| Formula | Symmetry | Functional | Result |
|---|---|---|---|
| Ra(OH)₂·H₂O | No. 11 | HSE06 | computed band gap 5.64 eV |
| Al₇Cu₂LaCa₂ | No. 166 | r²SCAN | nearest neighbours (Cu–Al) 2.55 Å; nearest neighbours (Al–Al) 2.75 Å; nearest neighbours (La–Cu) 3.22 Å; nearest neighbours (Ca–Al) 3.26 Å |
| IrSnO₄ | No. 65 | r²SCAN | elastic constant (C44) 65.5 GPa; elastic constant (C55) 84.5 GPa; elastic constant (C66) 29.9 GPa |
| Rb₃HCl₂ | No. 164 | r2SCAN+rVV10 | electron mass (in the ab plane) 0.50 m_e; electron mass (along c) 0.46 m_e |
| ZnCu₂GeTeS₃ | No. 8 | r2SCAN shifted to the HSE06 gap | computed onset above band gap 0.14 eV; onset of direct absorption at 10 per μm 2.16 eV; direct absorption at 589 nm 9.3 per μm; efficiency of an ideal solar cell 0.5 μm thick by direct absorption 29.4 % |
| Na2Cd3Br8 | C2/m | r2SCAN+rVV10 | mean Bader charge (Na) 0.87 e; mean Bader charge (Cd) 1.09 e; mean Bader charge (Br) -0.63 e |
| BiBa₃O₃Cl₃ | No. 62 | r2SCAN+rVV10 | field gradient Vzz (Bi) -63.4 ×10²¹ V/m²; field gradient's asymmetry (Bi) 0.18; quadrupole coupling size (Bi) 647 MHz; highest NQR line (Bi) 108 MHz |
| TiInPbI₆ | No. 1 | r2SCAN+U+rVV10 | magnetisation 0.033 T |
| CdZnSi2As4 | I-4 | r2SCAN shifted to the HSE06 gap | refractive index at long wavelengths 3.24; electronic permittivity 10.5; refractive index at 589 nm 3.85; birefringence at long wavelengths 0.009; birefringence at 589 nm 0.071; onset of direct absorption at 1 per μm 1.83 eV |
| NbP₄O₁₂ | No. 15 | r2SCAN shifted to the HSE06 gap | computed onset above band gap 0.52 eV; onset of direct absorption at 10 per μm 5.36 eV; direct absorption at 589 nm 0.00 per μm; efficiency of an ideal solar cell 0.5 μm thick by direct absorption 1.9 % |
| K3Ce2USe6 | C2/m | r2SCAN+rVV10 | formation energy -1.90 eV per atom |
| MnGeTeO₆ | No. 163 | r2SCAN+U | quadrupole coupling size (O) 6.92 MHz; highest NQR line (O) 1.91 MHz |
| CoK₃Br₅ | No. 140 | r2SCAN+U+rVV10 | net magnetic moment 0.00 μB per atom |
| In₃PtY₃Ge₂ | No. 189 | r²SCAN | permittivity at 633 nm (ε1) 9.3; permittivity at 633 nm (ε2) 21 |
| ScCs₃Se₃ | No. 12 | r2SCAN+rVV10 | electron mass (normal to the bc plane) 1.0 m_e; electron mass (along c) 3.7 m_e; electron mass (along b) 7.5 m_e |
| AlZn₃Pt₄Ca₂ | No. 115 | r²SCAN | mean interband ε2 from 800 to 2500 nm 41 |